Simulation summary

PBEsol run on (110)-oriented silicon with hydrogen surface termination outside the reaction site, band of the antisymmetric stretch of H bonded to two Si (one mode per cell) at the reacting site after the step Si2H5* → SiH* + SiH4(g) (at two bonded surface atoms (Si-Si2H5 and Si-H)), slab model with a cell area of 1.3 nm² (remark: the product may have lower forms) finished: band position (harmonic approximation) = 1334 1/cm
r²SCAN+rVV10 run on amorphous SiO2 with 4.1 OH per nm², band of the antisymmetric C-H stretch of CH3 bonded to O (4 modes per cell) at the reacting site after the step O-H* + SiPh(OMe)3 → O-SiPh(OMe)2* + MeOH, 1.5 nm² cell (remark: such values missed their lab check in r2SCAN+rVV10; one small patch, and a learned potential made the glass; the product may have lower forms) finished: intensity-weighted harmonic frequency ΣI_iω_i/ΣI_i = 3093 1/cm, anharmonic vibrational frequency in the Morse approximation = 2962 1/cm, harmonic frequency of the deuterated isotopologue (D replacing H) = 2295 1/cm
PBEsol run on α-Al2O3(0001) (hydroxylated, bridging OH: 15.3 nm⁻²), band of the O-H stretch of OH bonded to two Al (the lower in wavenumber of 2 such; 3 modes per cell) at the reacting site before the step O-H* + MoF6 → O-MoF5* + HF, slab model with a cell area of 1.4 nm² (remark: such values missed their lab check in r2SCAN+rVV10) finished: intensity-weighted harmonic frequency ΣI_iω_i/ΣI_i = 3675 1/cm
r2SCAN run on beta-Si3N4 in P63/m, C on Si's site next to Ge on Si's site, charge -2, C1 symmetry, local vibrational mode: the 2nd highest of 2 found about its light atoms, mostly of atoms other than the defect's C, in a phonon gap (remark: its lab check passed, but had no case like this; further local modes may be missing; may lie within the host's longitudinal optical band) finished: harmonic wavenumber ν̃ = 754 1/cm